A Zn atom (bonded to 4 O; 3.62 Å from the defect) at an O vacancy (charge +2; the missing O was bonded to 2 Ga and 1 Zn; nearest metals Ga at 1.6 Å, Zn at 1.9 Å, Zn at 2.5 Å, Ga at 2.8 Å and Zn at 3.1 Å) in InGaZnO4 (amorphous) was studied in LAK on r²SCAN geometries (remark: such values missed their lab check; a learned potential made the glass; includes a lasting rearrangement of the glass), where its quadrupole coupling C_Q of ⁶⁷Zn equals -16.7 MHz.